Formula; Symmetry; Method; Positron lifetime in the perfect crystal [ps]
Cs3Ca2F7; I4/mmm; two-component LDA; 194
LaY3Ge3; R3c; r2SCAN, with the LDA for the positron; 193